Calculated properties

r2SCAN run on trigonal C12 F18 In1 K3 O12 (space group P3̄) finished: dNN(C–O) = 1.22 Å, dNN(C–F) = 1.34 Å, dNN(In–O) = 2.17 Å, dNN(K–O) = 2.66 Å
r2SCAN run on WMo2 (space group P-3m1) finished: interband contribution to ε2 at 0.5 eV = 18, interband contribution to ε2 at 0.75 eV = 23, interband contribution to ε2 at 1 eV = 21, interband contribution to ε2 at 1.25 eV = 18, interband contribution to ε2 at 1.5 eV = 21, interband contribution to ε2 at 2 eV = 28
r2SCAN run on C8H18N3S3V (space group P21) finished: r2SCAN band gap without spin-orbit coupling = 2.08 eV
r2SCAN+SOC run on triclinic Ba1 N3 W1 (space group P1) finished: valence-band spin splitting = 35 meV, spin splitting of the conduction band = 270 meV
r2SCAN run on rhombohedral La1 Ti2 Zn9 (space group R3̄m) finished: lanthanum 5d density of states at the Fermi energy per eV per lanthanum atom = 0.57, lanthanum 4f density of states at the Fermi energy per eV per lanthanum atom = 0.076, titanium 3d density of states at the Fermi energy per eV per titanium atom = 0.98, zinc 3d density of states at the Fermi energy per eV per zinc atom = 0.008
HSE06 run on monoclinic Br8 Ir1 Mn2 (space group C2/m) finished: theoretical band gap = 0.36 eV
r2SCAN run on orthorhombic Co1 Mo1 Pt1 V1 (space group Pmmm) finished: volume-normalised absorption cross-section of a small spherical particle in water over 400–700 nm = 8.6 μm²/μm³, volume-normalised absorption cross-section of a small spherical particle in water over 700–1350 nm = 3.1 μm²/μm³
r2SCAN run on YAu2Ga2 (space group I4/mmm) finished: formation enthalpy = -0.64 eV per atom
r2SCAN run on cubic Pt5 Pu1 (space group F4̄3m) finished: volume per atom = 17.5 Å3/atom
r2SCAN run on Y4PtSeS2 (space group P2/m) finished: K0 = 80 GPa
HSE06 run on triclinic Cl8 Fe7 O18 Sb10 (space group P1̄) finished: theoretical smallest direct gap = 2.39 eV, theoretical E_gap with SO coupling = 2.37 eV
r2SCAN run on orthorhombic Cu2 Ir1 O6 (space group Pnnm) finished: interband contribution to ε2 at 0.5 eV = 30, interband contribution to ε2 at 0.75 eV = 26, interband contribution to ε2 at 1 eV = 34, interband contribution to ε2 at 1.25 eV = 29, interband contribution to ε2 at 1.5 eV = 21, interband contribution to ε2 at 2 eV = 18